Calculated properties

- Hg2ZnTe3 (C2, #5): PBE formation energy -0.18 eV per atom
- SnGeSe2 (Cm, #8): PBE formation energy -0.32 eV per atom
- Hg2PBr (R3m, #160): PET-MAD-S 1.6 (machine-learned potential) formation energy -0.18 eV per atom
- In6P5As (P3m1, #156): r²SCAN+rVV10 (remark: doubtful: it includes the strain energy of another functional's geometry) formation energy -0.33 eV per atom
- Ba2CuTeO6 (I4/mmm, #139): LDA (remark: doubtful: it includes the strain energy of another functional's geometry) formation energy -2.17 eV per atom
- TaNbO4 (Cmmm, #65): r2SCAN formation energy -2.82 eV per atom
- AlGaN2 (R-3m, #166): PBE (remark: doubtful: it includes the strain energy of another functional's geometry) formation energy -0.59 eV per atom
- In2CN (R-3m, #166): r2SCAN formation energy 0.74 eV per atom
- C15 MgZn2 (Fd-3m, #227): PBE formation energy -0.12 eV per atom; vs measured: MgZn2 (ε): formation enthalpy -32.7 kJ/mol
- zinc blende SiGe (F-43m, #216): PBE formation energy 0.03 eV per atom
- TbCoO3 (Pnma): PBE+U formation energy -2.65 eV per atom
- BiSbSeTe2, sheet: PBE formation energy -0.24 eV per atom
- Li8Te3O (Pm-3m): RPBE formation energy -1.04 eV per atom
- Ni4AgCuSb2 (Pm): PBEsol formation energy -0.03 eV per atom
- KScCuO3 (Imm2, #44): PBEsol formation energy -1.82 eV per atom
- NaAgO (F-43m, #216): PBE formation energy -0.49 eV per atom